r²SCAN+rVV10 predicts that the (100) surface of KAgF3 in Pnma (9.2 Å film) has a DOS within ~0.2 eV of EF of 0.242 states/eV per atom.
vdW-DF-cx gives the (100) facet of LaIr2In2 in I4/mmm (8.6 Å thick layer) a DOS within ~0.2 eV of EF of 0.659 states/eV per atom.
DFT (r2SCAN) predicts that NbO-type tungsten mononitride has a DOS within ~0.2 eV of EF of 0.257 states/eV per atom.
DFT (PBEsol) gives Sc2In2S in R-3m a DOS within ~0.2 eV of EF of 0.641 states/eV per atom.
DFT (PBEsol) gives the (10-10) surface of RuIr in P-3m1 (7.0 Å film) a DOS within ~0.2 eV of EF of 1.210 states/eV per atom.
BEEF-vdW gives a (100)-oriented film of Mg2Ir3Zn6 (~9 Å thick, indexed on the ordered crystal's axes) a DOS within ~0.2 eV of EF of 0.481 states/eV per atom.
hybrid DFT (HSE06) predicts that a (110) film of Sr3CaZn2 (about 8 Å thick, with Cd for the outermost Ca) has a DOS within ~0.2 eV of EF of 0.712 states/eV per atom.
WC gives the (101) facet of Ta5Mo4Pt in P4/mmm (12.6 Å thick layer) (remark: doubtful: the cells may differ in a second way, such as a distortion that only some of them made, so their differences needn't come from the stated change) a DOS within ~0.2 eV of EF of 0.749 states/eV per atom.